Simulation summary

CsAs3O5 (P2_1/c)
functional: r²SCAN+rVV10
magnetization M: 0.00 μ_B/atom

W2O3(BO3)2 (Pba2)
functional: r²SCAN
magnetization M: 0.00 μ_B/atom

YZrCo2Ge4 (Immm)
functional: r²SCAN
magnetization M: 0.00 μ_B/atom

LaRhSi (P213)
functional: r²SCAN
magnetization M: 0.00 μ_B/atom

LaZn2Sn2 (I4/mmm)
functional: PBEsol
magnetization M: 0.00 μ_B/atom

Mg2NiSn (Fm-3m)
functional: r²SCAN+rVV10
magnetization M: 0.00 μ_B/atom

Cu3VTe3S (R3m)
functional: r²SCAN
magnetization M: 0.00 μ_B/atom

double perovskite Ba2YBiO6
functional: r²SCAN
magnetization M: 0.00 μ_B/atom

Ba3TiGe2O9 (C2/c)
functional: r²SCAN+rVV10
magnetization M: 0.00 μ_B/atom

ZrNi4Be8 (I4/mmm)
functional: PBE
magnetization M: 0.00 μ_B/atom

Ba2BiBr (R-3m)
functional: r²SCAN+rVV10
magnetization M: 0.00 μ_B/atom

Rb2PbF6 (P-3m1)
functional: r²SCAN
magnetization M: 0.00 μ_B/atom